Computed values

- HfZrTiN3 (P3m1, #156), neutral point defect V_Zr, 24-atom supercell: PBEsol density of states within about 0.4 eV of the Fermi level 0.312 states/eV per atom
- MgCd3O4 (P-43m), Y substituting for Cd, 16.7% Y: PBE computed widest gap near the Fermi level 0.575 eV, computed gap between filled and empty levels 0.000 eV
- Sn2Si5C5 (Cm, #8): r2SCAN density 3.319 g/cm³, mean distance to the nearest neighbour 1.892 Å, lattice constant a 16.90 Å, lattice constant b 2.916 Å, lattice constant c 10.33 Å, β of the conventional cell 120.6 °
- TiSnS2Se2 (Pm, #6), freestanding sheet, layer count 1: BLYP density of states within about 0.2 eV of the Fermi level 0.210 states/eV per atom
- zinc tin trioxide (C2/m, #12): PBE volume 12.8 Å³ per atom
- Li2CaSi (P4/mmm, #123): PBE (remark: without LO-TO splitting) top optical phonon 410 cm⁻¹
- α-WB (I41/amd), (110) surface, 4.4 Å film: r2SCAN density of states within about 0.4 eV of the Fermi level 0.394 states/eV per atom
- CoNiAl2 (P4/mmm, #123): MACE-MPA-0 (machine-learned potential) energy of formation -0.63 eV per atom